DFT results

* manganese cobalt germanide Mn3Co4Ge (space group I4/mmm), -0.8% equibiaxial strain in (100): PET-OMat-S (machine-learned potential) lowest optical phonon at the zone centre (negative if imaginary) 163.8 cm⁻¹